First-principles data

the reaction MoHO2F* + H* → MoO2F* + H2* on Mo(110)
functional: rev-vdW-DF2
remark: this method puts whole depositions too far uphill
reaction energy (each species adsorbed separately): 0.80 eV

reaction Cu(cod)* → Cu* + cod* on Al-terminated θ-CuAl2(001), cod: 1,5-cyclooctadiene
functional: harmonic transition-state theory on optB88-vdW//rev-vdW-DF2
remark: the same calculation in rev-vdW-DF2 missed its lab check on barriers; the surface itself rearranges; the saddle has no imaginary mode on a rigid slab
log10 of the backward rate constant in s⁻¹ (300 °C, per site at unit coverages): 8.1

N on O's site in amorphous In-Ga-Zn oxide (In:Ga:Zn = 1:1:2), mean over 3 sites with 2 In + 2 Zn around the replaced O
functional: HSE06
remark: a learned potential made the glass; not checked against measurements, and a related check on crystals missed
reaction energy of filling the O vacancy (negative if favourable) (from ½N2, charge +2 when empty and -1 when filled, Fermi level at the conduction band minimum): -0.49 eV

adsorbed SiCl4 on the NH-terminated TiN(111) surface, with NH groups occupying all of the next N positions, coverage 1.08 × 10¹⁴ cm⁻², molecular state
functional: r²SCAN+rVV10
remark: not checked against measurements; an idealized termination
adsorption energy (negative if bound): -0.40 eV

H at an interstitial site in amorphous In-Ga-Zn oxide (In:Ga:Zn = 2:1:3 at. ratio), sample mean, E_F at the conduction-band edge, referenced to ½H2
functional: HSE06 (relaxed in HSE06)
remark: a learned potential made the glass; the activation energy is too high, to judge by measurements
lowest formation energy plus long-range migration barrier (charge +1): 0.13 eV

the Σ3 (110) twist grain boundary in bcc Fe
functional: r²SCAN
remark: r2SCAN probably overstates its magnetism
radius of the largest interstitial hole, to the nearest nucleus: 1.68 Å

silicon-I, Ge_Si–V_Si pair, N↑ − N↓ equivalent to 1 μB at q = +1 and 0 μB at q = 0
functional: r²SCAN
remark: the spin is unsure; a lower electronic state was found; such energies were too low in their lab check
vertical emission energy if radiative (electron capture at charge +1): 0.40 eV
vertical photoionization energy (hole release from charge +1): 0.37 eV

gas-phase dissociation BMe2 → BMe + CH3
functional: r²SCAN-D4//ωB97X-D3(BJ)
remark: not checked against measurements
bond dissociation energy at 0 K: 3.43 eV

the gas-phase dissociative ionization e⁻ + GaMeCl2 → GaMeCl⁺ + Cl + 2 e⁻
functional: r²SCAN-D4//ωB97X-D3(BJ)
remark: not checked against measurements
thermochemical threshold energy at 0 K: 11.43 eV

hydroxylated wurtzite ZnO(0001) (5.6 bridging OH/nm²), surface Zn atom (bonded to 3 O, and to N of the adsorbate; 1.1 Å below the adsorbate-free surface's top heavy atom) beside the adsorbed product of the step OH* + aniline → NHPh* + H2O, at a coverage of 0.92/nm²
functional: r²SCAN ΔSCF on r²SCAN+rVV10 geometries
remark: the slab has an unscreened polarization field; the slab's own field lowers the top's lines by roughly 0.2 eV against the substrate's; the product may have lower forms
core-level Zn 2p3/2 binding-energy shift (relative to the substrate's own line): 0.17 eV
initial-state part of the Zn 2p3/2 shift (relative to the substrate's own line): 0.16 eV

In-Zn-O in the amorphous phase (In:Zn at. ratio 1:1), hydroxyl's O at interstitial H (charge +1)
functional: HSE06 ΔSCF on r²SCAN geometries
remark: a learned potential made the glass; without the cell's charged background, about 0.2 eV higher per unit of positive charge; some sites aren't minima in HSE06; most sites include a lasting rearrangement of the glass
core-level O 1s binding-energy shift (relative to its element's mean in the defect-free film, mean over 15 sites): 1.52 eV
core-level O 1s binding-energy shift (relative to its element's mean in the defect-free film, lowest of 15 sites): 0.64 eV
core-level O 1s binding-energy shift (relative to its element's mean in the defect-free film, highest of 15 sites): 2.20 eV
core-level O 1s binding-energy shift (relative to its element's mean in the defect-free film, mean over the 5 sites where it's bonded to 2 In and 1 Zn): 1.39 eV
core-level O 1s binding-energy shift (relative to its element's mean in the defect-free film, mean over the 4 sites where it's bonded to 3 In): 1.62 eV
core-level O 1s binding-energy shift (relative to its element's mean in the defect-free film, mean over the 3 sites where it's bonded to 1 In and 2 Zn): 1.81 eV

amorphous In2O3 (a-In2O3), In atom (bonded to 5 O; 3.10 Å from the defect) at interstitial H (charge -1; as a hydroxyl; nearest metals In at 2.6 Å, In at 2.7 Å, In at 2.8 Å, In at 2.8 Å and In at 3.1 Å)
functional: r²SCAN
remark: not checked against measurements; a learned potential made the glass; it may ionize in a larger cell; metals trap two of the electrons, and in HSE06 such forms are almost never as stable as charge +1; includes a lasting rearrangement of the glass; without the cell's charged background, about 0.2 eV higher per unit of positive charge; with the core hole its sign may differ
initial-state In 1s binding-energy shift (relative to its element's mean in the defect-free film): 0.16 eV
initial-state In 1s binding-energy shift (relative to the same atom without the defect): -0.13 eV